{"compound": "Hg2Zn3S2Te3", "space_group": "Imm2", "system": "(010) surface, 6.4 Å film", "method": "DFT-HSE06", "calculated lowest direct band-gap energy E_dir [eV]": 1.233}
{"compound": "LaInOSe2", "space_group": "P4/nmm", "method": "HSEsol", "calculated lowest direct band-gap energy E_dir [eV]": 1.833}
{"compound": "LiBeN", "space_group": "P21/c", "method": "HISS", "calculated lowest direct band-gap energy E_dir [eV]": 4.849}
{"compound": "TaO2I", "space_group": "Cmcm", "system": "sheet, 2 layers", "method": "rev-vdW-DF2", "calculated lowest direct band-gap energy E_dir [eV]": 0.942}